Calculated properties

gaseous Ag(C2H4)⁺, singlet, cation of: (ethylene)silver by ωB97X-D3(BJ) -> distance from central Ag to ligand C 2.362 Å